Simulation summary

As in an interstitial position (Asᵢ) in cubic CaF₂ (in the growth that favours it most, with chemical potentials relative to the elements of 0 eV for As) was studied in r²SCAN with HSE06 band edges (remark: a lower state may be missing; an unsure finite-size correction; not checked against measurements), where its formation energy E_f of the defect with charge +5 for a Fermi level at the top of the valence band equals -7.41 eV, its formation energy E_f of the defect with charge +4 for a Fermi level at the top of the valence band equals -8.13 eV and its formation energy E_f of the defect with charge +3 for a Fermi level at the top of the valence band equals -7.65 eV.